Computed values

| Compound | Symmetry | Case | Method | Remark | Result |
|---|---|---|---|---|---|
| silicon | No. 227 | Ga substituting for Si at an intrinsic stacking fault (ISF) on (111), charge 0, carrier retained (heavily doped case), bulk site taken as zero | r²SCAN (VASP) | not checked against measurements; may be wrong, to judge by measurements | E$_{seg}$ (hexagonal stacking, 0.4 Å from the fault midplane) -0.119 eV; E$_{seg}$ (hexagonal stacking, 2.8 Å from the fault midplane) -0.093 eV; site energy at 3.6 Å from the fault center (cubic stacking) -0.068 eV; site energy at 5.9 Å from the fault center (cubic stacking) -0.027 eV; site energy at 9.8 Å from the fault center (cubic stacking) -0.005 eV |
| gallium(III) arsenide | No. 216 | S_As at the ESF on the (111) plane, +1 charge state, referenced to the corresponding bulk site on the energetically favored side of the polar fault | HSE06 on r²SCAN geometries (VASP) | not checked against measurements; uncertain by about 0.005 eV from the potential step across the fault | segregation energy in a cubic-stacked layer 1.2 Å from the fault centre towards the cation face -0.001 eV; relative defect energy ΔE at a hexagonal (h) site 2.0 Å from the fault mid-plane towards the anion-polar face -0.018 eV; site energy ΔE in a hexagonal (h) stacking environment, 4.5 Å from the centre of the planar defect towards the cation-terminated face -0.018 eV |
| silicon carbide | No. 186 | N_Si at the (4,1) SF on (0001), 4H, Zhdanov indices toward the Si-face, defect charge +1, vs. its bulk cubic site on the low-energy side of the polar SF | r²SCAN (VASP) | not checked against measurements; uncertain by about 0.005 eV from the potential step across the fault | segregation energy in a cubic-stacked layer 0.3 Å from the fault centre towards the cation face 0.121 eV; relative defect energy ΔE at a cubic (k) site 2.2 Å from the fault mid-plane towards the anion-polar face 0.052 eV; site energy ΔE in a hexagonal (h) stacking environment, 2.8 Å from the centre of the planar defect towards the cation-terminated face 0.197 eV; relative defect energy ΔE at a cubic (k) site 4.7 Å from the fault mid-plane towards the anion-polar face -0.018 eV; site energy ΔE in a hexagonal (h) stacking environment, 10.4 Å from the centre of the planar defect towards the cation-terminated face 0.132 eV |
| germanium | No. 227 | Cr interstitial at the (111) ISF, charge state +1, relative to its most stable bulk site | HSE06 on r²SCAN geometries (VASP) | not checked against measurements | E$_{seg}$ (1.6 Å from the fault midplane, coordinated by 6 Ge) -0.127 eV |
| gallium(III) phosphide | No. 216 | Y substituting for Ga at an intrinsic stacking fault (ISF) on (111), q = 0, with respect to the same defect in the bulk | HSE06 on r²SCAN geometries (VASP) | not checked against measurements | site energy ΔE in a hexagonal (h) stacking environment, 0.4 Å from the centre of the planar defect towards the cation-terminated face -0.180 eV; relative defect energy ΔE at a hexagonal (h) site 2.8 Å from the fault mid-plane towards the anion-polar face -0.061 eV |
| aluminum | No. 225 | substitutional Se solute on the Al site at a coherent (111) twin boundary, vs. its position in the bulk host | RPBE on rescaled r²SCAN geometries (VASP) | not checked against measurements; the reference site may not be converged; a lower structure may be missing | E$_{seg}$ (hexagonal stacking, 0.0 Å from the fault midplane) -0.079 eV; site energy at 2.3 Å from the fault center (cubic stacking) -0.081 eV |
| Al3Sc | Pm-3m | Ga on Al's site at the antiphase boundary on (111), with a shift of 1/2[1-10], relative to its site in the bulk | RPBE on rescaled r²SCAN geometries (VASP) | not checked against measurements | E$_{site}$ at d = 1.1 Å from the fault center (neighbors: 8 Al, 4 Sc) -0.006 eV; E$_{site}$ at d = 1.1 Å from the fault center (neighbors: 9 Al, 3 Sc) 0.026 eV; E$_{site}$ at d = 3.5 Å from the fault center (neighbors: 4 Sc, 8 Al) -0.028 eV |